rhombohedral LaFeO3
functional: r2SCAN+rVV10
density: 6.73 g/cm3
cohesive energy (E_coh): 6.39 eV/atom
measured: LaFeO3 (orthorhombic perovskite, Pbnm setting, Pnma): density 6.656 g/cm³ (X-ray density)

CoZnH3 in Pm-3m
functional: r2SCAN linear response, mean field
Néel temperature in the mean-field approximation (linear response): 1162 K

LiRhRuI6 in Fdd2
functional: r2SCAN+rVV10
density: 5.98 g/cm3
energy relative to the most stable decomposition products: 73 meV per atom
cohesive energy (E_coh): 2.97 eV/atom

Be2C (beryllium carbide) in Fm-3m
functional: diffusion Monte Carlo on cohesion (with LDA's fixed nodes)
DMC atomization energy per atom: 5.05 eV/atom
measured: cohesive energy 5.12 eV per atom (cubic, atomization energy from thermochemical data at 298 K)

W2CrReB4 in Pmm2
functional: r²SCAN
compression modulus: 328 GPa

BaAl2Te4 (barium aluminum telluride) in I422, element: Ba
functional: PBEsol, harmonic
PBEsol rms displacement of Ba along one axis at 298 K: 0.135 Å

TmIn2Sn intermetallic in P4/mmm
functional: the free ion's multiplets
μ_eff (free f ion, 300 K): 7.6 μ_B

MgS2O7 in C2
functional: HSE
V/N: 14.4 Å³/atom